an O vacancy near the interface of amorphous HfO2 on amorphous Al2O3, 0.1 Å into the amorphous Al2O3 from interface 1, at a site bonded to 1 Al + 2 Hf
functional: HISS
remark: one site in one model; a metastable level in HSE06; the glass itself may hold the carrier; the same calculation in HSE06 missed its lab check
(0/-1) charge transition level above the VBM of amorphous HfO2: 5.50 eV